Simulation summary

Sn3GeSe4 in R3m | PET-OMat-S (machine-learned potential) | elastic constant C44: 28.65 GPa | highest zone-centre vibration of the computed cell: 158.7 cm⁻¹ | Poisson's ratio (Hill average): 0.296 | longitudinal speed of sound in a polycrystal: 3.195 km/s | transverse speed of sound in a polycrystal: 1.719 km/s | elastic Debye temperature: 189.4 K
Rb3B2Ta3O12 in P-62m, no. 189 | SevenNet-l3i5+D3(BJ) (machine-learned potential) | elastic constant C44: 40.98 GPa | highest zone-centre vibration of the computed cell: 1261 cm⁻¹
InGa2AlO6 in R3, no. 146 | MACE-MPA-0 (machine-learned potential) | elastic constant C44: 72.32 GPa | highest zone-centre vibration of the computed cell: 644.2 cm⁻¹ | energy of mixing from In3AlO6 and Ga3AlO6 in the R3 structure: 14.95 meV/atom | Poisson's ratio (Hill average): 0.307 | longitudinal speed of sound in a polycrystal: 7.013 km/s | transverse speed of sound in a polycrystal: 3.704 km/s
NaLiTaNbO6 in R3, no. 146 | MACE-MPA-0 (machine-learned potential) | elastic constant C44: 18.17 GPa | highest zone-centre vibration of the computed cell: 769.7 cm⁻¹ | Poisson's ratio (Hill average): 0.278 | longitudinal speed of sound in a polycrystal: 4.596 km/s | transverse speed of sound in a polycrystal: 2.550 km/s | elastic Debye temperature: 363.3 K
InGaSc2O6 in R3, no. 146 | MACE-MPA-0 (machine-learned potential) | elastic constant C44: 66.60 GPa | highest zone-centre vibration of the computed cell: 612.5 cm⁻¹ | Poisson's ratio (Hill average): 0.309 | longitudinal speed of sound in a polycrystal: 7.006 km/s | transverse speed of sound in a polycrystal: 3.684 km/s | elastic Debye temperature: 539.1 K
TiMoN in I41md | MACE-MPA-0 (machine-learned potential) | elastic constant C44: 100.4 GPa | Poisson's ratio (Hill average): 0.325 | longitudinal speed of sound in a polycrystal: 7.065 km/s | transverse speed of sound in a polycrystal: 3.595 km/s | elastic Debye temperature: 521.7 K
Hg2Zn3S5 in R3m, no. 160 | Stillinger-Weber (force field) | elastic constant C44: 22.39 GPa | Poisson's ratio (Hill average): 0.355 | longitudinal speed of sound in a polycrystal: 4.618 km/s | transverse speed of sound in a polycrystal: 2.192 km/s | elastic Debye temperature: 262.7 K
GaAlPSb in R3m, no. 160 | PET-OMAD-S (machine-learned potential) | elastic constant C44: 28.54 GPa